Formula, Case, Functional, Remark, Result
amorphous Ga2O3, "O atom (neighbours Ga at 1.85 Å (which has 4 O), Ga at 1.85 Å (4 O), Ga at 2.05 Å (4 O); 2.84 Å from the defect) at an O vacancy (charge +1; the missing O was bonded to 3 Ga; nearest metals Ga at 1.8 Å, Ga at 1.9 Å, Ga at 2.6 Å, Ga at 3.1 Å and Ga at 3.5 Å)", r²SCAN, a learned potential made the glass; this form is never the stable one in HSE06, site-projected s spin magnetisation (PAW sphere) 0.010 electrons; atomic p spin population (PAW sphere) 0.052 electrons
gaseous GeH3(SH), name: (sulfanyl)germane, binary-encounter-Bethe (BEB) theory on Hartree-Fock orbitals with an ωB97M-V threshold, not checked against measurements, ⟨σ_ion v⟩ for Maxwellian electrons at kT_e = 2 eV 2.8e-16 m³/s; ⟨σ_ion v⟩ for Maxwellian electrons at kT_e = 3 eV 2.2e-15 m³/s; ⟨σ_ion v⟩ for Maxwellian electrons at kT_e = 5 eV 1.4e-14 m³/s; ⟨σ_ion v⟩ for Maxwellian electrons at kT_e = 10 eV 6.8e-14 m³/s
intermediate in the aqueous cleavage of the Si-Si bond of Si(OH)3-SiH3 (a cluster model of silicon) by HF2⁻, "no further explicit waters, etchant at 1 mol/L, associative path; at this point: adduct", B3LYP-D4/C-PCM, -, Si-Si bond distance (bond to the leaving group) 2.356 Å; new-bond length d(Si–F) 1.776 Å; angle between the newly bound group and the leaving group at the reaction center 87 degrees
amorphous phase of In-Ga-Zn-O with 1:3:2 cation stoichiometry, "In atom (bonded to 5 O; 2.95 Å from the defect) at an O vacancy holding two H (charge +2; as one H on metal and a hydroxyl; the missing O was bonded to 1 In, 1 Ga and 2 Zn; nearest metals Ga at 1.7 Å, Zn at 2.1 Å, Zn at 2.3 Å, In at 2.8 Å and Ga at 3.5 Å)", r²SCAN, "such values missed their lab check, which had only other elements; a learned potential made the glass", ¹¹⁵In NQCC (C_Q) -294 MHz; electric-field-gradient (EFG) asymmetry η 0.71
clean (111) surface of Al, "reaction RuCp2 → Ru(C5H5)* + C5H5* (dissociative adsorption), cell cross-section 1.10 nm² parallel to the surface", r2SCAN+rVV10, -, "ZPE contribution to the surface reaction barrier E_a, referenced to the adsorbed reactant -0.07 eV; difference in zero-point energy between the transition state and the separated reactants -0.07 eV; change in the pre-reaction adsorption energy on including ZPE 0.00 eV; zero-point vibrational contribution to the energy of reaction, with the separated reactants as the zero of energy and the product as the final state -0.04 eV"
α-AlF3(01-12) (CN = 5 site), "reaction AlH* + 2 F* → Al vacancy + AlHF2(g) at a top Al atom (originally bonded to 5 F), simulation cell with a 1.92 nm² cross-section parallel to the surface", r2SCAN+rVV10, not checked against measurements; a state may be metastable, energy to desorb the etch product 4.93 eV
"Pca2₁ ZrO2 with 12.5% Y on cation sites and compensating vacancies on 3.12% of O sites, dopants filling adjacent cation planes perpendicular to the b axis in turn", "σ = 0, Zr28Y4O62 supercell", r²SCAN, not checked against measurements; the polar phase is strongly distorted, K_VRH 197 GPa; shear modulus G (VRH) 87 GPa
SiH(NMe2)3 adsorbed on bare Rh(111), "undissociated, 1.01 molecules/nm²", r2SCAN+rVV10, "this method missed its lab check; partly dissociated, with a bond stretched by over 18%; at best metastable, as a reacted form is lower in r2SCAN+rVV10", adsorption energy (negative if bound) -2.67 eV
"dissociative electron ionisation of an isolated MoF5Cl molecule giving neutral MoF4Cl, F⁺ and 2 outgoing electrons", -, ωB97M-V//ωB97X-D3(BJ), not checked against measurements, "E_th (thermochemical, 0 K) 20.63 eV"
IrCl(CO)3* + BH2* → Ir(CO)3* + BH2Cl* on Ir(111), -, harmonic transition-state theory on r2SCAN+rVV10//rev-vdW-DF2, "the same calculation in rev-vdW-DF2 missed its lab check on barriers; only an estimate, as no saddle converged; further bonds break past the saddle", "lg(k_f/s⁻¹) at 200 °C, site-normalised, unit coverages 5.8; lg(k_f/s⁻¹) at 300 °C, site-normalised, unit coverages 6.9; lg(k_f/s⁻¹) at 400 °C, site-normalised, unit coverages 7.8; log10 of the backward rate constant in site⁻¹ s⁻¹ at 300 °C and unit coverages 8.8"
amorphous phase of In-Ga-Zn-O with 5:1:6 cation stoichiometry, "O atom (bonded to 1 In and 3 Zn; 3.96 Å from the defect) at interstitial H (charge +1; as a hydroxyl; nearest metals Zn at 2.3 Å, Zn at 2.5 Å, In at 2.5 Å, In at 2.7 Å and In at 2.9 Å)", LAK on r2SCAN geometries, such values missed their lab check; a learned potential made the glass, electric quadrupole coupling constant C_Q of the O-17 nucleus -1.47 MHz
the second intermediate in the aqueous cleavage of the Si-N bond of Si(NH2)3-NHSiH3 (a cluster model of silicon nitride) by HF with H3O⁺, "3 further explicit waters, etchant at 1 mol/L, its parts already together, associative path; at this point: adduct", B3LYP-D4/C-PCM, -, Si–N(leaving group) distance 1.767 Å
wurtzite GaN co-doped with Zn (16.7% of cation sites) and Ta (8.33% of cation sites), "no applied stress, one SQS realization with cell contents Ga36Zn8Ta4N48", DFT-LDA, not checked against measurements, k_t^2 2.4 %
methylated amorphous SiO2 with 2.8 Si-CH3/nm² and 1.4 OH/nm² (model of SiOCH), "reaction C-H* + RuO4 → C-(RuO4·H)* at a full inhibitor layer of butyltrihydroxysilane (bound by Si(nBu)(OH)3 → SiC4H11O3* + H*; 2.8 per nm²), cell footprint 1.45 nm²", HSE06-D3(BJ)//r2SCAN+rVV10, not checked against measurements; one patch of a glass that a learned potential made; the slab may have a lower form, E(adsorbed products) − E(separated reactants) -1.67 eV
splitting of CH3NC(CH3)NCH* into CH3NC(CH3)N* and CH* on the RuAl(100) surface with aluminum as the outermost layer, -, harmonic transition-state theory on r2SCAN+rVV10//rev-vdW-DF2, the same calculation in rev-vdW-DF2 missed its lab check on barriers; the program warned about an electronic state, log10 of the backward rate constant in site⁻¹ s⁻¹ at 300 °C and unit coverages 1.4
amorphous phase of In-Ga-Zn-O with 4:2:3 cation stoichiometry, "O atom (bonded to 3 In and 1 Ga at 1.95 to 2.21 Å), pristine, quenched model 5", LAK on r2SCAN geometries, such values missed their lab check; a learned potential made the glass, electric quadrupole coupling constant C_Q of the O-17 nucleus -2.31 MHz